Simulation summary

crystal & space group & system & functional & result \\
\hline
orthorhombic SnGe5Si2 & Pmm2, #25 & point defect In(Sn), 1 out of 4 & GGA-PBEsol & electronic density of states near the Fermi level (within about 0.4 eV) 0.133 states/eV per atom \\
tetragonal TiAl2 intermetallic & I41/amd, #141 & - & HSEsol & electronic density of states near the Fermi level (within about 0.4 eV) 0.326 states/eV per atom \\
MgScPtCu & F-43m & neutral Pt-on-Mg antisite, 32-atom cell & TASK & electronic density of states near the Fermi level (within about 0.4 eV) 0.495 states/eV per atom \\
orthorhombic FeAl6 intermetallic & Cmcm, #63 & point defect Sn(Al) (site 1 of 3), 1 out of 24 & r²SCAN & electronic density of states near the Fermi level (within about 0.4 eV) 0.318 states/eV per atom \\
Pd2AuZn & P4/mmm & - & r2SCAN+SOC & electronic density of states near the Fermi level (within about 0.4 eV) 0.258 states/eV per atom \\
Co5Pt7 & Cm & - & HSE & electronic density of states near the Fermi level (within about 0.4 eV) 0.354 states/eV per atom; electron spin polarization in an energy window around EF -15.36 %; largest atomic spin magnetic moment 2.434 μB \\
tetragonal strontium lanthanum rhodium antimonide (Sr2LaRh4Sb3) & P-4m2, #115 & - & r2SCAN+SOC & electronic density of states near the Fermi level (within about 0.4 eV) 0.609 states/eV per atom \\
tetragonal rubidium scandium bismuth selenide (Rb2Sc2Bi2Se) & I4/mmm, #139 & - & HSE & electronic density of states near the Fermi level (within about 0.4 eV) 0.181 states/eV per atom \\
δ-Pd2Al3 & P-3m1, #164 & point defect Cu(Pd), 1 out of 18 & rVV10 & electronic density of states near the Fermi level (within about 0.4 eV) 0.238 states/eV per atom \\
cubic iron silicide (Fe11Si5) & Pm-3m, #221 & point defect Li(Fe) (next to 8 Fe), 1 out of 22 & r²SCAN & electronic density of states near the Fermi level (within about 0.4 eV) 0.686 states/eV per atom; electron spin polarization in an energy window around EF 15.92 %; net spin magnetic moment per cell 19.98 μB; largest atomic spin magnetic moment 2.809 μB \\
rhombohedral Sr3Pd7Al2 intermetallic & R-3m, #166 & - & r2SCAN+SOC & electronic density of states near the Fermi level (within about 0.4 eV) 0.370 states/eV per atom \\
hexagonal FeNi2 intermetallic & P-62m, #189 & point defect H(i) (q = 0), 27-atom host supercell & AM05 & electronic density of states near the Fermi level (within about 0.4 eV) 0.954 states/eV per atom; electron spin polarization in an energy window around EF -42.15 %; net spin magnetic moment per cell 34.45 μB; largest atomic spin magnetic moment 2.647 μB \\